Computed values

| Formula | Space group | Functional | net spin moment [μB/atom] | measured |
|---|---|---|---|---|
| LaZnGe | I4_1md | r²SCAN | 0.0 | - |
| FeV2O4 | Fd-3m | r²SCAN0 | 0.0 | saturation moment per atom 0.279 μB (spinel, 4.2 K) |
| BaZn | P6_3/mmc | r²SCAN+rVV10 | 0.0 | - |
| Ba4CaMg3 | Pmmm | r²SCAN | 0.0 | - |
| NiAs2O | C2/m | r²SCAN | 0.2 | - |
| Cs2RbCu2Br6 | P-1 | r²SCAN+U+rVV10 | 0.0 | - |